DFT (PBE) run on ordered Ga₀.₂Al₀.₈As (100) (Imm2, no. 44), thickness t = 4.0 Å finished: calculated bandgap energy = 1.89 eV
PBE+D3(BJ) run on Sb₂S₃ (R-3m, no. 166) finished: a-axis length = 3.880 Å, unit cell dimension c = 27.16 Å, crystallographic density D_x = 4.779 g/cc, nearest-neighbor distance averaged over all atoms = 2.705 Å, mean interlayer distance = 9.054 Å [experimental value: Sb2S3 (stibnite, Pnma): density 4.63 g/cm³ (calculated from X-ray cell)]
r2SCAN meta-GGA run on PbSb2O3S3 (Cm) (remark: doubtful: the result may have an error that comes from the set-up or the analysis) finished: CBM effective mass = 0.80 mₑ
r2SCAN meta-GGA run on A15 Ti₃Ir, platinum atom occupying an iridium lattice site, on 1 of 8 sublattice sites finished: energy of substitution = -0.33 eV
DFT-LDA run on ordered Si₀.₈₇₅Ge₀.₁₂₅ (P-43m, no. 215) finished: atomic volume = 19.8 Å³/atom
DFT (PBE) run on ScSbSeTe2 (R3m), sheet, 1 layer (remark: doubtful) finished: E_vac − E_CBM = 3.28 eV
DFT (PBEsol) run on ZnGePAs (R3m, no. 160), neutral fluorine interstitial defect, 28-atom supercell finished: density of states within about 0.4 eV of the Fermi energy = 0.136 states/eV per atom
DFT (PBEsol) run on GaBSb2 (R3m) finished: density of states within about 0.4 eV of the Fermi energy = 0.082 states/eV per atom
r2SCAN meta-GGA run on In6AlGaTe8 (Amm2) finished: heat of formation = -0.40 eV atom⁻¹
HSE06@PBE run on Rb4MoSe2S2 (Cmm2) finished: magnetic moment = 0.22 Bohr magnetons per atom
rev-vdW-DF2 run on alpha-PbO, two-dimensional (2D) nanosheet, thickness 1 layer finished: energy of cleavage = 0.28 J/m^2
PW91 run on TaNb₂N₃ (P-6m2, no. 187), titanium atom occupying a niobium lattice site, on 1 of 8 sublattice sites (remark: doubtful: the average over energy may be far from the value at the Fermi level itself, and can even change the other way) finished: density of states within about 0.4 eV of the Fermi energy = 0.209 states/eV per atom